Simulation summary

compound  space group  case  method  remark  result  experimental value
4H-SiC  P63mc  In on C's site, 4H polytype, hexagonal (h) C site, charge +2, 3 unpaired electrons, no free-carrier scattering, 1e20 defects/cm³, averaged over directions  r2SCAN + T-matrix and Boltzmann transport  this method missed its lab check on dopants that give free carriers; the defect's scattering is probably a little low; leaves out scattering by the defect's spin or reorientation  κ$_L$ at 200 K 201 W/(m K); κ$_L$ at 400 K 115 W/(m K); κ$_L$ at 600 K 84.7 W/(m K)  -
corundum-type Ga$_2$O$_3$  -  Y$_{\mathrm{Ga}}$ center, neutral, 1e20 defects/cm³, averaged over directions  PBEsol (partly with r2SCAN force constants) + T-matrix and Boltzmann transport  the same calculation in r2SCAN missed its lab check  κ$_L$ at 200 K 21.5 W/(m K); κ$_L$ at 400 K 9.93 W/(m K); κ$_L$ at 600 K 6.66 W/(m K)  -
zinc-blende GaAs  F-43m  Ta$_{\mathrm{Ga}}$ center, neutral, 2 unpaired electrons, 1e20 defects/cm³  PBEsol (partly with r2SCAN force constants) + T-matrix and Boltzmann transport  the same calculation in r2SCAN missed its lab check; leaves out scattering by the defect's spin or reorientation; from a small supercell, whose images affect the defect strongly  κ$_L$ at 200 K 29.7 W/(m K); κ$_L$ at 400 K 16.5 W/(m K); κ$_L$ at 600 K 11.4 W/(m K)  -
C  Fd-3m  N$_{\mathrm{i}}$ center, charge -1, no free-carrier scattering, 1e20 defects/cm³  HSE06 (partly with r2SCAN force constants) + T-matrix and Boltzmann transport  the same calculation in r2SCAN missed its lab check on dopants that give free carriers; from a small supercell, whose images affect the defect strongly  κ$_L$ at 200 K 2200 W/(m K); κ$_L$ at 400 K 735 W/(m K); κ$_L$ at 600 K 560 W/(m K)  -
alpha-Al2O3  R-3c  averaged over directions  HSE06 (partly with r2SCAN force constants) + Boltzmann transport (3- and 4-phonon and isotope scattering)  not checked against measurements  κ$_L$ at 200 K 72.5 W/(m K); κ$_L$ at room temperature 37.3 W/(m K); κ$_L$ at 400 K 25.6 W/(m K); κ$_L$ at 600 K 16.2 W/(m K)  thermal conductivity = 29 W/(m K) (99% alumina)
rock-salt MgO  -  B$_{\mathrm{O}}$ center, charge +3, B relaxed off the site, like an interstitial beside a vacancy, no free-carrier scattering, 1e20 defects/cm³  PBEsol (partly with r2SCAN force constants) + T-matrix and Boltzmann transport  the same calculation in r2SCAN missed its lab check on dopants that give free carriers; the defect's scattering is probably a little low  κ$_L$ at 200 K 47.7 W/(m K); κ$_L$ at 400 K 27.2 W/(m K); κ$_L$ at 600 K 18.9 W/(m K)  -
zinc-blende InP  F-43m  interstitial H, charge -1, no free-carrier scattering, 1e20 defects/cm³  HSE06 (partly with r2SCAN force constants) + T-matrix and Boltzmann transport  the same calculation in r2SCAN missed its lab check on dopants that give free carriers; the defect's scattering is probably a little low; rough, as an atom is too loosely held to be harmonic; rough, as it relaxed to another structure than r2SCAN's; that move may be an artifact of one k-point  κ$_L$ at 200 K 25.9 W/(m K); κ$_L$ at 400 K 17.3 W/(m K); κ$_L$ at 600 K 12.8 W/(m K)  -
wurtzite AlN  P6$_3$mc  B$_{\mathrm{i}}$ center, charge +3, no free-carrier scattering, 1e20 defects/cm³, averaged over directions  PBEsol (partly with r2SCAN force constants) + T-matrix and Boltzmann transport  the same calculation in r2SCAN missed its lab check on dopants that give free carriers; the defect's scattering is probably a little low; from a small supercell, whose images affect the defect strongly  κ$_L$ at 200 K 175 W/(m K); κ$_L$ at 400 K 92.9 W/(m K); κ$_L$ at 600 K 67.5 W/(m K)  -
ZnInGaO$_4$  R3m  vanadium-for-zinc substitution, ordered model, charge +3, no free-carrier scattering, 1e20 defects/cm³, averaged over directions  PBEsol (partly with r2SCAN force constants) + T-matrix and Boltzmann transport  the same calculation in r2SCAN missed its lab check on dopants that give free carriers; the defect's scattering is probably a little low; the real, disordered material conducts heat much less well  κ$_L$ at 200 K 25.9 W/(m K); κ$_L$ at 400 K 12.6 W/(m K); κ$_L$ at 600 K 8.39 W/(m K)  -
wurtzite GaN  P63mc  Zn on Ga's site, charge -1, no free-carrier scattering, 1e20 defects/cm³, averaged over directions  r2SCAN + T-matrix and Boltzmann transport  this method missed its lab check on dopants that give free carriers; the defect's scattering is probably a little low  κ$_L$ at 200 K 304 W/(m K); κ$_L$ at 400 K 138 W/(m K); κ$_L$ at 600 K 90.6 W/(m K)  -
cubic AlP  -  Sn$_{\mathrm{Al}}$ center, charge +1, no free-carrier scattering, 1e20 defects/cm³  r2SCAN + T-matrix and Boltzmann transport  this method missed its lab check on dopants that give free carriers; the defect's scattering is probably a little low  κ$_L$ at 200 K 63.6 W/(m K); κ$_L$ at 400 K 37.2 W/(m K); κ$_L$ at 600 K 26.5 W/(m K)  -
bixbyite In$_2$O$_3$  Ia-3  Cu$_{\mathrm{i}}$ center, charge +1, no free-carrier scattering, 1e20 defects/cm³  HSE06 (partly with r2SCAN force constants) + T-matrix and Boltzmann transport  the same calculation in r2SCAN missed its lab check on dopants that give free carriers; the defect's scattering is probably a little low  κ$_L$ at 200 K 11.1 W/(m K); κ$_L$ at 400 K 6.42 W/(m K); κ$_L$ at 600 K 4.78 W/(m K)  -